{"formula": "dissociation of adsorbed Ir(CH2CHCH2)(CO)3 into adsorbed Ir(CH2CHCH)(CO)3 and H on H-precovered Ir(211) (5.5 H atoms per nm²)", "case": "A = 1.82 nm²", "xc": "harmonic transition-state theory on r2SCAN+rVV10//rev-vdW-DF2", "remark": "the same calculation in rev-vdW-DF2 missed its lab check on clean surfaces' barriers; an adsorbed state may be short-lived; it may split as it lands; may be too fast, as any rise to the separated fragments isn't counted", "log10 of the forward rate constant in s⁻¹ (200 °C)": 7.3, "log10 of the forward rate constant in s⁻¹ (300 °C)": 8.3, "log10 of the forward rate constant in s⁻¹ (400 °C)": 9.0}
{"formula": "Rh(CH2CHCH2)3* → Rh(CH2CHCH2)2(CH2CHCH)* + H* on Rh(111) precovered with 7.6 CO/nm²", "case": "A = 1.57 nm²", "xc": "harmonic transition-state theory on rev-vdW-DF2", "remark": "this method missed its lab check on clean surfaces' barriers; an adsorbed state may be short-lived; may be too fast, as any rise to the separated fragments isn't counted", "log10 of the forward rate constant in s⁻¹ (200 °C)": 9.6, "log10 of the forward rate constant in s⁻¹ (300 °C)": 10.2, "log10 of the forward rate constant in s⁻¹ (400 °C)": 10.7}